Simulation summary

DFT (r2SCAN) gives Ba3MnTa2O9 [P-3m1] a volume of 14.0 Å³ per atom.
G₀W₀@r²SCAN gives SnBr2F2 [I4/mmm] a computed G₀W₀ gap of 4.06 eV.